First-principles data

r2SCAN predicts that S on Si's site next to interstitial O in diamond cubic Si [Fd-3m] (charge +2, Cs symmetry) has an average O–Si bond length (2 bonds of the defect O, 64-site supercell, single k-point) of 1.617 angstrom and a total spin magnetic moment of 0 μB.